Simulation summary

Sr₂CrRuO₆ (P6₃mc) by DFT-r2SCAN => volume per atom 12 A^3/atom